Calculations on interstitial H in CuNbO3 in P21/c with HSE06 hybrid DFT yield a trap level Et − Ev (0/1+) of 1.82 eV and a donor ionization energy (0/1+) of 0.00 eV.
Calculations on a (1 1 0)-oriented ordered Mg0.25Hg0.75S surface in P-43m (terminated by MgHgS2 over Hg2S2, from the bulk band edges) with HSE06 hybrid DFT yield a CBM depth below vacuum of 4.96 eV.
With r2SCAN+U, we obtain for the (100) surface of Bi4CoAl7O18 in P2 (ending in Bi over AlO4, from the bulk band edges) a CBM depth below vacuum of 2.12 eV.
Calculations on a (1 1 1)-oriented CdAl4O7 surface in C2/c (terminated by O over Cd, Al and O) with r2SCAN meta-GGA yield a calculated surface bandgap Eg of 2.92 eV.
With r2SCAN meta-GGA, we obtain for a (1 0 1)-oriented CaPtAl surface in Pnma (terminated by Ca over Pt) a Ca surface-atom displacement along the outward normal, referenced to the slab center of 0.12 Å.
Calculations on a Si atom occupying a Sb lattice site in ScGeSbO6 in P4_2nm with r2SCAN with HSE06 band edges (remark: further charges may be stable) yield an emission FWHM at room temperature for electron capture in charge state 0 of 0.72 eV.
With r2SCAN meta-GGA, we obtain for the (131) surface of Hf6C5O in C2/m (ending in Hf6C5O over Hf6C5O) a C surface-atom displacement along the outward normal, referenced to the slab center of -0.01 Å and an O surface-atom displacement along the outward normal, referenced to the slab center of -0.05 Å.
Calculations on F on S's site in CuIn2PS2 in I-4m2 (in the growth that favours it most) with r2SCAN with HSE06 band edges (remark: further charges may be stable) yield a ΔHf (EF = E_VBM + Eg/2) of 0.82 eV.
Calculations on Mg on Ti's site next to N on O's site in anatase TiO2 in I41/amd with HSE06 hybrid DFT yield a complex binding energy (Mg_Ti^{2-} + N_O^{4+} ⇌ (Mg_Ti-N_O)^{2+}, isolated defects minus complex) of 1.04 eV, a complex binding energy (Mg_Ti^{2-} + N_O^{2+} ⇌ (Mg_Ti-N_O)^{0}, isolated defects minus complex) of 0.60 eV and a complex binding energy (Mg_Ti^{2-} + N_O^{1-} ⇌ (Mg_Ti-N_O)^{3-}, isolated defects minus complex) of -0.53 eV.
Calculations on CoV2S6 in C2/m with r2SCAN+rVV10 yield a monolayer thickness excluding van der Waals radii of 3.41 Å, a center-to-center distance between adjacent layers in the bulk of 5.80 Å and a shortest interatomic distance between layers of 3.35 Å.
With r2SCAN meta-GGA, we obtain for a (1 0 0)-oriented tetragonal LaOF surface (terminated by a half layer of LaOF over LaOF, from the bulk band edges) an ionization energy of 5.32 eV.
Calculations on a (1 0 1)-oriented Sr2Cu2ZnO2S2 surface in I4/mmm (terminated by a half layer of ZnO over S, from the bulk band edges) with HSE06 hybrid DFT yield a CBM depth below vacuum of 2.55 eV.